Computed values

MnGe (P63/mmc, no. 194) by r2SCAN -> ρ 6.50 g/cm^3, energy above the lowest-energy combination of other phases 30 meV atom⁻¹, cohesive energy 3.68 eV atom⁻¹, density of states at the Fermi level 0.27 per eV per atom